Relaxed structures from a DFT study of Al(iPr-amd)(CH3)2 adsorbed on Al-terminated NiAl(100)

They can include metastable forms and reference structures, such as a clean host or a free molecule. Learned potentials proposed many of the starting structures, and made any amorphous part.

A slab (Al73C10H23N2Ni54), relaxed in rev-vdW-DF2 with the first 72 atoms held:
162
Lattice="12.2214 0 0 0 12.2214 0 0 0 27.5" pbc="T T F"
Al 2.037 0 6
Al 6.111 0 6
Al 10.184 0 6
Al 0 2.037 6
Al 4.074 2.037 6
Al 8.148 2.037 6
Al 2.037 4.074 6
Al 6.111 4.074 6
Al 10.184 4.074 6
Al 0 6.111 6
Al 4.074 6.111 6
Al 8.148 6.111 6
Al 2.037 8.148 6
Al 6.111 8.148 6
Al 10.184 8.148 6
Al 0 10.184 6
Al 4.074 10.184 6
Al 8.148 10.184 6
Ni 0 0 7.44
Ni 4.074 0 7.44
Ni 8.148 0 7.44
Ni 2.037 2.037 7.44
Ni 6.111 2.037 7.44
Ni 10.184 2.037 7.44
Ni 0 4.074 7.44
Ni 4.074 4.074 7.44
Ni 8.148 4.074 7.44
Ni 2.037 6.111 7.44
Ni 6.111 6.111 7.44
Ni 10.184 6.111 7.44
Ni 0 8.148 7.44
Ni 4.074 8.148 7.44
Ni 8.148 8.148 7.44
Ni 2.037 10.184 7.44
Ni 6.111 10.184 7.44
Ni 10.184 10.184 7.44
Al 2.037 0 8.881
Al 6.111 0 8.881
Al 10.184 0 8.881
Al 0 2.037 8.881
Al 4.074 2.037 8.881
Al 8.148 2.037 8.881
Al 2.037 4.074 8.881
Al 6.111 4.074 8.881
Al 10.184 4.074 8.881
Al 0 6.111 8.881
Al 4.074 6.111 8.881
Al 8.148 6.111 8.881
Al 2.037 8.148 8.881
Al 6.111 8.148 8.881
Al 10.184 8.148 8.881
Al 0 10.184 8.881
Al 4.074 10.184 8.881
Al 8.148 10.184 8.881
Ni 0 0 10.321
Ni 4.074 0 10.321
Ni 8.148 0 10.321
Ni 2.037 2.037 10.321
Ni 6.111 2.037 10.321
Ni 10.184 2.037 10.321
Ni 0 4.074 10.321
Ni 4.074 4.074 10.321
Ni 8.148 4.074 10.321
Ni 2.037 6.111 10.321
Ni 6.111 6.111 10.321
Ni 10.184 6.111 10.321
Ni 0 8.148 10.321
Ni 4.074 8.148 10.321
Ni 8.148 8.148 10.321
Ni 2.037 10.184 10.321
Ni 6.111 10.184 10.321
Ni 10.184 10.184 10.321
Al 4.075 6.127 11.741
Al 6.105 8.148 11.745
Al 4.075 10.169 11.741
Al 2.015 0 11.762
Al 6.146 -0.001 11.774
Al 4.083 2.037 11.761
Al 8.154 2.037 11.802
Al 12.216 2.037 11.789
Al 2.015 4.074 11.762
Al 6.146 4.075 11.774
Al 10.171 4.08 11.813
Al 8.169 6.083 11.802
Al 12.199 6.099 11.771
Al 2.04 8.148 11.759
Al 10.185 8.148 11.806
Al 8.169 10.212 11.803
Al 12.199 10.197 11.771
Al 10.171 12.216 11.814
Ni 4.069 4.105 13.146
Ni 4.068 12.19 13.146
Ni 2.067 2.037 13.242
Ni 2.083 6.137 13.186
Ni 6.072 6.158 13.178
Ni 0.014 8.148 13.222
Ni 8.119 8.148 13.166
Ni 6.072 10.138 13.178
Ni 2.083 10.158 13.185
Ni 12.179 0.031 13.309
Ni 6.121 2.037 13.258
Ni 10.191 2.038 13.297
Ni 12.18 4.044 13.307
Ni 4.086 8.148 13.275
Ni 8.208 0.015 13.438
Ni 8.208 4.059 13.437
Ni 10.17 6.026 13.442
Ni 10.17 10.271 13.444
Al 0.075 6.121 14.525
Al 0.076 10.175 14.526
Al 4.084 2.037 14.61
Al 2.083 4.098 14.57
Al 6.05 4.142 14.557
Al 4.067 6.099 14.64
Al 8.069 6.157 14.64
Al 2.05 8.148 14.641
Al 10.158 8.148 14.613
Al 8.069 10.138 14.641
Al 4.068 10.196 14.64
Al 2.082 12.196 14.571
Al 6.049 12.154 14.558
Al 0.104 2.037 14.675
Al 8.088 2.038 14.681
Al 6.122 8.148 14.659
Al 10.25 0.118 14.838
Al 10.251 3.958 14.836
H 6.607 2.041 16.207
C 11.61 2.038 16.6
N 10.627 0.792 16.73
N 10.631 3.286 16.728
H 11.804 6.073 16.872
H 11.784 10.222 16.877
C 7.393 2.042 16.984
H 0.774 4.785 17.203
H 9.443 5.782 17.154
H 9.424 10.527 17.163
H 0.763 11.503 17.204
H 1.12 1.16 17.539
Al 9.342 2.042 17.46
H 1.129 2.905 17.534
H 7.132 1.147 17.582
H 7.134 2.941 17.578
C 12.086 5.267 17.579
C 12.071 11.027 17.582
C 0.472 2.036 17.667
C 10.913 4.313 17.81
C 10.905 11.989 17.814
C 9.656 5.156 18.037
C 9.644 11.152 18.045
H 8.761 4.554 18.248
H 8.753 11.76 18.259
H 0.114 5.774 18.526
H 0.099 10.52 18.529
H 11.118 0.321 18.741
H 0.11 2.041 18.71
H 11.12 3.76 18.739
H 9.81 5.832 18.892
H 9.797 10.476 18.9
C 9.275 2.047 19.447
H 8.725 1.171 19.829
H 8.736 2.931 19.825
H 10.257 2.042 19.946

A slab (Al73C10H23N2Ni54), relaxed in rev-vdW-DF2 with the first 72 atoms held:
162
Lattice="12.2214 0 0 0 12.2214 0 0 0 27.5" pbc="T T F"
Al 2.037 0 6
Al 6.111 0 6
Al 10.184 0 6
Al 0 2.037 6
Al 4.074 2.037 6
Al 8.148 2.037 6
Al 2.037 4.074 6
Al 6.111 4.074 6
Al 10.184 4.074 6
Al 0 6.111 6
Al 4.074 6.111 6
Al 8.148 6.111 6
Al 2.037 8.148 6
Al 6.111 8.148 6
Al 10.184 8.148 6
Al 0 10.184 6
Al 4.074 10.184 6
Al 8.148 10.184 6
Ni 0 0 7.44
Ni 4.074 0 7.44
Ni 8.148 0 7.44
Ni 2.037 2.037 7.44
Ni 6.111 2.037 7.44
Ni 10.184 2.037 7.44
Ni 0 4.074 7.44
Ni 4.074 4.074 7.44
Ni 8.148 4.074 7.44
Ni 2.037 6.111 7.44
Ni 6.111 6.111 7.44
Ni 10.184 6.111 7.44
Ni 0 8.148 7.44
Ni 4.074 8.148 7.44
Ni 8.148 8.148 7.44
Ni 2.037 10.184 7.44
Ni 6.111 10.184 7.44
Ni 10.184 10.184 7.44
Al 2.037 0 8.881
Al 6.111 0 8.881
Al 10.184 0 8.881
Al 0 2.037 8.881
Al 4.074 2.037 8.881
Al 8.148 2.037 8.881
Al 2.037 4.074 8.881
Al 6.111 4.074 8.881
Al 10.184 4.074 8.881
Al 0 6.111 8.881
Al 4.074 6.111 8.881
Al 8.148 6.111 8.881
Al 2.037 8.148 8.881
Al 6.111 8.148 8.881
Al 10.184 8.148 8.881
Al 0 10.184 8.881
Al 4.074 10.184 8.881
Al 8.148 10.184 8.881
Ni 0 0 10.321
Ni 4.074 0 10.321
Ni 8.148 0 10.321
Ni 2.037 2.037 10.321
Ni 6.111 2.037 10.321
Ni 10.184 2.037 10.321
Ni 0 4.074 10.321
Ni 4.074 4.074 10.321
Ni 8.148 4.074 10.321
Ni 2.037 6.111 10.321
Ni 6.111 6.111 10.321
Ni 10.184 6.111 10.321
Ni 0 8.148 10.321
Ni 4.074 8.148 10.321
Ni 8.148 8.148 10.321
Ni 2.037 10.184 10.321
Ni 6.111 10.184 10.321
Ni 10.184 10.184 10.321
Al 0 2.054 11.738
Al 2.033 4.08 11.748
Al 0.001 6.096 11.743
Al 2.066 0.001 11.774
Al 6.1 0.004 11.809
Al 10.163 0 11.762
Al 4.098 2.01 11.798
Al 8.119 2.021 11.787
Al 6.112 4.071 11.806
Al 10.192 4.079 11.753
Al 4.096 6.137 11.805
Al 8.126 6.119 11.769
Al 6.092 8.131 11.811
Al 2.073 8.15 11.777
Al 10.162 8.151 11.763
Al 0.01 10.19 11.765
Al 4.076 10.179 11.799
Al 8.145 10.184 11.786
Ni -0.001 8.121 13.134
Ni 12.204 0.04 13.169
Ni 1.99 2.091 13.166
Ni 10.218 2.066 13.151
Ni 4.057 4.077 13.176
Ni 8.175 4.062 13.2
Ni 2.003 6.08 13.177
Ni 10.23 6.079 13.2
Ni 0.009 4.081 13.289
Ni 8.095 8.161 13.293
Ni 2.055 10.187 13.264
Ni 6.108 10.162 13.272
Ni 10.222 10.209 13.258
Ni 8.113 12.206 13.3
Ni 4.121 8.155 13.449
Ni 4.132 12.187 13.416
Ni 6.115 1.932 13.464
Ni 6.084 6.186 13.459
Al 1.981 0.078 14.55
Al 8.217 6.091 14.52
Al 10.21 0.056 14.593
Al 12.209 2.036 14.629
Al 3.988 2.071 14.6
Al 8.238 2.055 14.613
Al 6.109 4.057 14.612
Al 10.188 4.059 14.644
Al 12.219 6.135 14.639
Al 1.966 8.089 14.579
Al 10.227 8.128 14.552
Al 0.015 10.184 14.613
Al 8.24 10.176 14.63
Al 2.05 4.079 14.654
Al 3.989 6.059 14.658
Al 4.019 10.18 14.696
Al 6.175 8.265 14.842
Al 6.175 12.063 14.801
H 2.564 10.267 16.217
C 7.568 10.181 16.56
N 6.573 8.963 16.729
N 6.604 11.429 16.729
H 7.597 1.086 16.853
H 4.983 1.207 16.868
H 7.684 6.158 16.87
C 3.37 10.268 16.975
H 5.325 6.522 17.203
H 8.92 7.407 17.195
H 9.371 9.29 17.322
H 9.354 11.037 17.378
C 6.953 0.46 17.514
Al 5.316 10.234 17.494
C 8.724 10.15 17.542
H 3.15 11.193 17.545
C 7.997 6.953 17.575
H 3.087 9.401 17.602
C 5.643 1.214 17.753
C 6.857 7.944 17.818
H 5.847 2.269 17.99
C 5.583 7.137 18.082
H 4.714 7.765 18.323
H 8.238 6.438 18.519
H 5.084 0.775 18.593
H 8.447 10.112 18.608
H 7.103 8.504 18.733
H 8.763 0.173 18.754
C 7.694 0.378 18.857
H 5.741 6.453 18.93
H 7.603 1.367 19.334
C 5.176 10.225 19.473
H 7.248 11.864 19.538
H 4.457 9.463 19.814
H 4.793 11.189 19.846
H 6.118 10.033 20.009

A slab (Al73C10H23N2Ni54), relaxed in rev-vdW-DF2 with the first 72 atoms held:
162
Lattice="12.2214 0 0 0 12.2214 0 0 0 27.5" pbc="T T F"
Al 2.037 0 6
Al 6.111 0 6
Al 10.184 0 6
Al 0 2.037 6
Al 4.074 2.037 6
Al 8.148 2.037 6
Al 2.037 4.074 6
Al 6.111 4.074 6
Al 10.184 4.074 6
Al 0 6.111 6
Al 4.074 6.111 6
Al 8.148 6.111 6
Al 2.037 8.148 6
Al 6.111 8.148 6
Al 10.184 8.148 6
Al 0 10.184 6
Al 4.074 10.184 6
Al 8.148 10.184 6
Ni 0 0 7.44
Ni 4.074 0 7.44
Ni 8.148 0 7.44
Ni 2.037 2.037 7.44
Ni 6.111 2.037 7.44
Ni 10.184 2.037 7.44
Ni 0 4.074 7.44
Ni 4.074 4.074 7.44
Ni 8.148 4.074 7.44
Ni 2.037 6.111 7.44
Ni 6.111 6.111 7.44
Ni 10.184 6.111 7.44
Ni 0 8.148 7.44
Ni 4.074 8.148 7.44
Ni 8.148 8.148 7.44
Ni 2.037 10.184 7.44
Ni 6.111 10.184 7.44
Ni 10.184 10.184 7.44
Al 2.037 0 8.881
Al 6.111 0 8.881
Al 10.184 0 8.881
Al 0 2.037 8.881
Al 4.074 2.037 8.881
Al 8.148 2.037 8.881
Al 2.037 4.074 8.881
Al 6.111 4.074 8.881
Al 10.184 4.074 8.881
Al 0 6.111 8.881
Al 4.074 6.111 8.881
Al 8.148 6.111 8.881
Al 2.037 8.148 8.881
Al 6.111 8.148 8.881
Al 10.184 8.148 8.881
Al 0 10.184 8.881
Al 4.074 10.184 8.881
Al 8.148 10.184 8.881
Ni 0 0 10.321
Ni 4.074 0 10.321
Ni 8.148 0 10.321
Ni 2.037 2.037 10.321
Ni 6.111 2.037 10.321
Ni 10.184 2.037 10.321
Ni 0 4.074 10.321
Ni 4.074 4.074 10.321
Ni 8.148 4.074 10.321
Ni 2.037 6.111 10.321
Ni 6.111 6.111 10.321
Ni 10.184 6.111 10.321
Ni 0 8.148 10.321
Ni 4.074 8.148 10.321
Ni 8.148 8.148 10.321
Ni 2.037 10.184 10.321
Ni 6.111 10.184 10.321
Ni 10.184 10.184 10.321
Al 8.147 10.183 11.745
Al 10.187 12.203 11.739
Al 2.06 0.022 11.809
Al 6.085 0.019 11.795
Al 0.035 2.037 11.776
Al 4.066 2.023 11.813
Al 8.119 2.048 11.77
Al 2.053 4.055 11.785
Al 6.117 4.072 11.796
Al 10.178 4.072 11.768
Al 0.012 6.117 11.754
Al 4.082 6.099 11.806
Al 8.123 6.103 11.767
Al 2.04 8.143 11.774
Al 6.102 8.137 11.781
Al 10.184 8.164 11.751
Al 4.073 10.201 11.793
Al 12.219 10.186 11.751
Ni 10.179 2.001 13.141
Ni 10.18 6.136 13.148
Ni 8.179 12.184 13.14
Ni 0.03 4.081 13.233
Ni 2.047 6.085 13.243
Ni 8.164 8.197 13.174
Ni 12.194 8.201 13.201
Ni 2.016 10.165 13.226
Ni 6.129 10.188 13.233
Ni 12.184 12.189 13.162
Ni 6.071 2.091 13.342
Ni 4.09 4.054 13.291
Ni 8.146 4.066 13.345
Ni 6.087 6.069 13.333
Ni 4.067 8.126 13.266
Ni 10.182 10.182 13.286
Ni 4.074 0.055 13.426
Ni 2.095 2.089 13.446
Al 8.191 6.195 14.542
Al 12.174 6.179 14.542
Al 6.203 0.001 14.614
Al 10.177 0.012 14.632
Al 8.19 1.962 14.568
Al 12.158 1.981 14.581
Al 10.236 4.066 14.58
Al 2.006 8.121 14.628
Al 10.172 8.136 14.636
Al 6.138 8.155 14.623
Al 0.004 10.2 14.646
Al 4.067 10.155 14.601
Al 8.143 10.194 14.642
Al 1.956 12.194 14.627
Al 1.986 4.144 14.692
Al 4.072 6.126 14.744
Al 4.123 2.114 14.8
Al 6.146 4.092 14.751
H 0.561 3.895 16.395
H 8.006 4.905 16.471
N 6.314 3.797 16.744
C 1.503 4.287 16.826
H 4.532 12.143 16.845
N 4.297 2.64 16.917
Al 3.599 4.725 16.885
H 2.573 1.533 16.966
H 1.233 5.284 17.22
H 8.642 2.557 17.396
C 5.534 2.988 17.449
C 7.52 4.444 17.355
C 3.429 1.632 17.66
H 1.665 3.606 17.674
C 4.054 0.241 17.782
H 9.58 4.007 17.782
H 6.487 6.312 17.759
C 8.601 3.52 17.929
H 3.257 11.735 18.004
C 7.171 5.617 18.268
H 8.098 6.165 18.499
H 4.797 0.178 18.588
H 6.648 1.66 18.691
H 4.156 6.436 18.713
C 5.949 2.505 18.808
C 3.763 5.408 18.753
C 2.83 2.048 19.027
H 8.488 3.324 19.004
H 1.774 1.741 19.059
H 2.877 3.125 19.221
H 6.712 5.311 19.218
H 2.767 5.465 19.223
H 5.103 2.172 19.405
H 6.467 3.292 19.36
H 4.414 4.84 19.435
H 3.329 1.537 19.864

A slab (Al73C10H23N2Ni54), relaxed in rev-vdW-DF2 with the first 72 atoms held:
162
Lattice="12.2214 0 0 0 12.2214 0 0 0 27.5" pbc="T T F"
Al 2.037 0 6
Al 6.111 0 6
Al 10.184 0 6
Al 0 2.037 6
Al 4.074 2.037 6
Al 8.148 2.037 6
Al 2.037 4.074 6
Al 6.111 4.074 6
Al 10.184 4.074 6
Al 0 6.111 6
Al 4.074 6.111 6
Al 8.148 6.111 6
Al 2.037 8.148 6
Al 6.111 8.148 6
Al 10.184 8.148 6
Al 0 10.184 6
Al 4.074 10.184 6
Al 8.148 10.184 6
Ni 0 0 7.44
Ni 4.074 0 7.44
Ni 8.148 0 7.44
Ni 2.037 2.037 7.44
Ni 6.111 2.037 7.44
Ni 10.184 2.037 7.44
Ni 0 4.074 7.44
Ni 4.074 4.074 7.44
Ni 8.148 4.074 7.44
Ni 2.037 6.111 7.44
Ni 6.111 6.111 7.44
Ni 10.184 6.111 7.44
Ni 0 8.148 7.44
Ni 4.074 8.148 7.44
Ni 8.148 8.148 7.44
Ni 2.037 10.184 7.44
Ni 6.111 10.184 7.44
Ni 10.184 10.184 7.44
Al 2.037 0 8.881
Al 6.111 0 8.881
Al 10.184 0 8.881
Al 0 2.037 8.881
Al 4.074 2.037 8.881
Al 8.148 2.037 8.881
Al 2.037 4.074 8.881
Al 6.111 4.074 8.881
Al 10.184 4.074 8.881
Al 0 6.111 8.881
Al 4.074 6.111 8.881
Al 8.148 6.111 8.881
Al 2.037 8.148 8.881
Al 6.111 8.148 8.881
Al 10.184 8.148 8.881
Al 0 10.184 8.881
Al 4.074 10.184 8.881
Al 8.148 10.184 8.881
Ni 0 0 10.321
Ni 4.074 0 10.321
Ni 8.148 0 10.321
Ni 2.037 2.037 10.321
Ni 6.111 2.037 10.321
Ni 10.184 2.037 10.321
Ni 0 4.074 10.321
Ni 4.074 4.074 10.321
Ni 8.148 4.074 10.321
Ni 2.037 6.111 10.321
Ni 6.111 6.111 10.321
Ni 10.184 6.111 10.321
Ni 0 8.148 10.321
Ni 4.074 8.148 10.321
Ni 8.148 8.148 10.321
Ni 2.037 10.184 10.321
Ni 6.111 10.184 10.321
Ni 10.184 10.184 10.321
Al 4.075 2.042 11.745
Al 6.132 0.002 11.756
Al -0.001 2.013 11.784
Al 8.146 2.035 11.781
Al 2.035 4.095 11.776
Al 6.112 4.066 11.763
Al 10.179 4.066 11.759
Al 0.011 6.13 11.781
Al 4.067 6.123 11.785
Al 8.14 6.092 11.756
Al 6.082 8.145 11.779
Al 2.035 8.151 11.799
Al 10.205 8.165 11.798
Al 0.005 10.197 11.796
Al 4.052 10.17 11.783
Al 8.167 10.187 11.778
Al 2.026 12.21 11.781
Al 10.194 12.214 11.773
Ni 4.106 0.03 13.14
Ni 10.14 6.11 13.144
Ni 2.061 2.04 13.229
Ni 6.098 2.032 13.232
Ni 10.162 2.079 13.245
Ni 4.084 4.029 13.201
Ni 12.212 4.071 13.207
Ni 6.176 6.077 13.226
Ni 8.151 8.093 13.156
Ni 6.097 10.203 13.207
Ni 8.13 4.088 13.258
Ni 0.007 8.206 13.312
Ni 1.999 10.17 13.328
Ni 10.254 10.152 13.348
Ni 8.123 12.22 13.292
Ni 2.013 6.168 13.356
Ni 4.019 8.175 13.363
Ni 0.059 12.165 13.384
Al 10.174 0.029 14.501
Al 4.138 6.056 14.54
Al 2.139 0.018 14.619
Al 4.081 2.028 14.64
Al 0.006 2.063 14.598
Al 8.127 2.059 14.64
Al 2.034 4.08 14.599
Al 6.097 4.058 14.638
Al 10.174 4.111 14.62
Al 12.127 6.113 14.583
Al 6.134 8.139 14.592
Al 8.137 10.107 14.562
Al 4.093 10.257 14.622
Al 6.093 12.218 14.64
Al 1.997 8.177 14.746
Al 8.159 6.121 14.791
Al 10.153 8.089 14.756
Al 0.021 10.173 14.842
H 3.306 6.835 16.48
H 10.454 0.039 16.65
N 1.859 8.265 16.685
N 0.248 9.991 16.804
H 9.79 10.592 16.945
Al 9.196 7.079 17.079
H 0.588 0.55 17.198
H 1.333 5.704 17.429
C 2.795 7.31 17.352
C 1.06 9.079 17.392
C 10.407 11.402 17.358
H 4.4 8.765 17.492
H 10.986 5.19 17.6
H 7.496 9.036 17.646
C 11.797 10.93 17.763
C 2.141 6.116 18.053
C 3.951 7.97 18.108
C 0.476 12.127 18.085
H 2.899 5.327 18.184
C 10.347 5.875 18.18
C 8.131 8.334 18.211
H 9.891 11.812 18.24
H 4.731 7.217 18.298
H 1.484 11.816 18.395
H 11.613 10.375 18.69
H 9.709 5.253 18.832
H 11.006 6.463 18.844
H 0.033 0.515 18.889
H 7.472 7.762 18.887
H 8.798 8.935 18.856
C 1.041 8.954 18.903
H 1.719 6.339 19.041
H 3.668 8.409 19.075
H 0.042 8.63 19.235
H 1.753 8.218 19.258
H 1.273 9.905 19.398

A slab (Al73C10H23N2Ni54), relaxed in rev-vdW-DF2 with the first 72 atoms held:
162
Lattice="12.2214 0 0 0 12.2214 0 0 0 27.5" pbc="T T F"
Al 2.037 0 6
Al 6.111 0 6
Al 10.184 0 6
Al 0 2.037 6
Al 4.074 2.037 6
Al 8.148 2.037 6
Al 2.037 4.074 6
Al 6.111 4.074 6
Al 10.184 4.074 6
Al 0 6.111 6
Al 4.074 6.111 6
Al 8.148 6.111 6
Al 2.037 8.148 6
Al 6.111 8.148 6
Al 10.184 8.148 6
Al 0 10.184 6
Al 4.074 10.184 6
Al 8.148 10.184 6
Ni 0 0 7.44
Ni 4.074 0 7.44
Ni 8.148 0 7.44
Ni 2.037 2.037 7.44
Ni 6.111 2.037 7.44
Ni 10.184 2.037 7.44
Ni 0 4.074 7.44
Ni 4.074 4.074 7.44
Ni 8.148 4.074 7.44
Ni 2.037 6.111 7.44
Ni 6.111 6.111 7.44
Ni 10.184 6.111 7.44
Ni 0 8.148 7.44
Ni 4.074 8.148 7.44
Ni 8.148 8.148 7.44
Ni 2.037 10.184 7.44
Ni 6.111 10.184 7.44
Ni 10.184 10.184 7.44
Al 2.037 0 8.881
Al 6.111 0 8.881
Al 10.184 0 8.881
Al 0 2.037 8.881
Al 4.074 2.037 8.881
Al 8.148 2.037 8.881
Al 2.037 4.074 8.881
Al 6.111 4.074 8.881
Al 10.184 4.074 8.881
Al 0 6.111 8.881
Al 4.074 6.111 8.881
Al 8.148 6.111 8.881
Al 2.037 8.148 8.881
Al 6.111 8.148 8.881
Al 10.184 8.148 8.881
Al 0 10.184 8.881
Al 4.074 10.184 8.881
Al 8.148 10.184 8.881
Ni 0 0 10.321
Ni 4.074 0 10.321
Ni 8.148 0 10.321
Ni 2.037 2.037 10.321
Ni 6.111 2.037 10.321
Ni 10.184 2.037 10.321
Ni 0 4.074 10.321
Ni 4.074 4.074 10.321
Ni 8.148 4.074 10.321
Ni 2.037 6.111 10.321
Ni 6.111 6.111 10.321
Ni 10.184 6.111 10.321
Ni 0 8.148 10.321
Ni 4.074 8.148 10.321
Ni 8.148 8.148 10.321
Ni 2.037 10.184 10.321
Ni 6.111 10.184 10.321
Ni 10.184 10.184 10.321
Al 8.171 2.027 11.74
Al 6.091 4.07 11.748
Al 6.116 12.211 11.74
Al 2.039 0.03 11.799
Al 4.054 2.044 11.769
Al 0.02 2.05 11.827
Al 2.015 4.05 11.781
Al 10.206 4.077 11.789
Al 4.071 6.116 11.752
Al 8.149 6.115 11.786
Al 12.177 6.085 11.77
Al 6.119 8.139 11.785
Al 10.173 8.141 11.774
Al 2.044 8.177 11.756
Al 0.008 10.187 11.798
Al 4.07 10.181 11.77
Al 8.164 10.184 11.762
Al 10.2 12.214 11.777
Ni 1.995 6.128 13.068
Ni 4.114 0.016 13.215
Ni 8.146 0.025 13.204
Ni 6.148 1.992 13.153
Ni 8.109 4.031 13.151
Ni 4.035 4.098 13.245
Ni 12.208 8.11 13.194
Ni 6.125 10.198 13.178
Ni 10.183 2.001 13.259
Ni 6.053 6.078 13.252
Ni 4.092 8.129 13.292
Ni 8.174 8.169 13.27
Ni 2.052 10.192 13.275
Ni 10.204 10.159 13.262
Ni 0.005 12.194 13.274
Ni 2.064 2.147 13.428
Ni 0.037 4.125 13.449
Ni 10.191 6.157 13.382
Al 2.076 0.014 14.623
Al 4.163 2.047 14.578
Al 8.133 2.034 14.628
Al 6.112 4.013 14.561
Al 10.103 4.058 14.552
Al 4.042 6.111 14.626
Al 8.075 6.057 14.581
Al 2.044 8.102 14.574
Al 6.14 8.164 14.64
Al 4.115 10.204 14.603
Al 8.124 10.239 14.582
Al 6.128 12.217 14.628
Al 10.182 12.18 14.643
Al 12.206 2.011 14.666
Al 2.093 4.306 14.72
Al 0.01 6.197 14.724
Al 10.167 8.204 14.706
Al 0.055 10.149 14.716
N 2.847 5.676 16.187
C 2.046 6.975 16.375
N 0.551 6.726 16.636
H 8.908 7.719 16.577
H 11.062 4.416 16.721
C 9.836 8.259 16.845
Al 11.992 8.597 16.829
H 3.927 3.046 17.008
H 3.75 8.142 17.005
H 5.527 4.917 17.062
H 9.528 9.258 17.195
H 2.194 3.265 17.369
C 2.744 7.898 17.386
C 3.396 5.113 17.495
H 2.217 8.862 17.462
C 3.21 3.602 17.637
H 0.999 4.916 17.599
C 11.121 5.041 17.628
H 10.274 5.738 17.622
H 5.069 6.539 17.628
C 0.263 5.72 17.741
H 10.176 7.687 17.727
C 4.862 5.467 17.751
H 2.809 5.574 18.3
H 2.869 7.515 18.411
H 11.802 10.554 18.433
H 10.989 4.357 18.481
C 12.077 9.499 18.605
H 3.397 3.301 18.68
H 5.145 5.178 18.776
H 0.848 9.5 19.078
C 0.402 6.264 19.17
H 1.3 6.87 19.328
H 11.361 9.094 19.339
H 11.757 6.881 19.447
H 0.436 5.415 19.87
